Simulation summary

Task: estimate the r²SCAN+rVV10 result for the (103) face of lanthanum copper phosphide (LaCu2P2) [No. 139].
Answer: surface energy σ 0.91 J m⁻²

Q: What does DFT-PBE give for the (211) surface of B2 ScRu [Pm-3m]?
A: The surface energy σ is 1.98 J m⁻².

Q: What does r²SCAN+rVV10 give for the (201) face of barium indium nitride (Ba3In2N2) [No. 63]?
A: The surface energy σ is 0.64 J m⁻².

Q: What does DFT-r2SCAN give for the (110) surface of Li2IrZn [F-43m]?
A: The surface energy σ is 1.14 J m⁻².